Simulation summary

compound; space group; case; method; lattice thermal conductivity along the most conductive direction at 300 K from the Boltzmann transport equation with PBEsol [W/mK]; smallest principal value of the PBEsol BTE lattice thermal conductivity tensor at 300 K [W/mK]; ratio of highest to lowest directional lattice thermal conductivity at 300 K from the Boltzmann transport equation with PBEsol; κl,avg (300 K, isotopically pure, BTE, PBEsol) [W/mK]; average fractional linewidth Γ/ω at T = 300 K from the phonon BTE with PBEsol force constants [%]; mean free path at which the normalised cumulative κph reaches 0.5 at 300 K in PBEsol BTE calculations [nm]
MoSBr; F-43m; temperature: 300; DFT-PBEsol; 6.60; 6.60; 1.00; 6.75; 0.5; 65.0